LiV(PO4)F in P-1 by r2SCAN+U → rms displacement at 298 K (P, a) 0.061 Å, rms displacement at 298 K (P, b) 0.061 Å, rms displacement at 298 K (P, c) 0.076 Å, rms displacement at 298 K (O, a) 0.083 Å, rms displacement at 298 K (O, b) 0.083 Å, rms displacement at 298 K (O, c) 0.099 Å